Simulation summary

r2SCAN predicts that a neutral Co-on-Ga antisite (site 2 of 3) in Y4CoGa3 (space group Pmm2) (32-atom cell, from the pure elements) has an E$_{form}$ of 1.8 eV.
r2SCAN+rVV10 predicts that a Co dopant on a Ni site (Co$_{\mathrm{Ni}}$) in rhombohedral Ba$_{3}$NiO$_{4}$ (space group R$\bar{3}$c, no. 167) (1 in 4) has a M$_{tot}$ per cell of 9 μB and a largest single-site spin moment (m$_{max}$) of 2.352 μB.
PBEsol predicts that Hf2Fe2Cu (space group C2/c) has a density of electronic states g(E) within roughly 0.4 eV on either side of the Fermi level of 1.057 states/eV per atom.
GW (G0W0 from r2SCAN) predicts that a sheet of monoclinic PbSnS$_{2}$ (space group P2$_{1}$/c, no. 14) (3 layers) has a calculated direct band gap of 1.898 eV.
PBEsol predicts that the (100) surface plane of monoclinic CrCo$_{5}$ (space group C2/m, no. 12) (7.3 Å film) (remark: doubtful) has a surface energy of 3.1 J/m².
PBEsol predicts that an As dopant on a Se site (As$_{\mathrm{Se}}$) (site 1 of 7) in monoclinic Cd$_{5}$Zn$_{2}$Se$_{7}$ (space group Cm, no. 8) (1 in 21) has an energy of substitution of 1.9 eV.
HSE06 gives a Ti dopant on a vanadium site (Ti$_{\mathrm{V}}$) (site 1 of 3) in tetragonal V$_{5}$Rh$_{4}$Pd (space group P4/mmm, no. 123) (20% Ti) (remark: doubtful: the k-mesh, or the interpolation on it, may be too coarse) a density of electronic states g(E) within roughly 0.4 eV on either side of the Fermi level of 0.782 states/eV per atom.
PBEsol predicts that a neutral Ru-on-Pt antisite in RuPt4Cu2Al (space group P4/mmm) (32-atom cell, from the pure elements) has an E$_{form}$ of 0.5 eV.
LDA predicts that a neutral Ga-site vacancy (V$_{\mathrm{Ga}}$) (site 4 of 7) in trigonal Ga$_{7}$AlSe$_{6}$S$_{2}$ (space group P3m1, no. 156) (48-atom cell, from the pure elements) (remark: doubtful: it includes the strain energy of another functional's geometry) has an E$_{form}$ of 2.7 eV.
r2SCAN predicts that InGa4P3As2 (space group I-4m2) has an a of 3.967 angstrom and a lattice parameter c of 28.27 angstrom.
r2SCAN predicts that tetragonal CoPtPdNi$_{5}$ (space group P4/mmm, no. 123) has a calculated band gap E$_{g}$ of 0.0 eV.
HSE06 predicts that neutral antisite Al on the In sublattice (Al$_{\mathrm{In}}$) in trigonal InAl$_{3}$PAs$_{3}$ (space group P3m1, no. 156) (32-atom cell, from the pure elements) (remark: doubtful: it includes the strain energy of another functional's geometry) has an E$_{form}$ of -0.8 eV.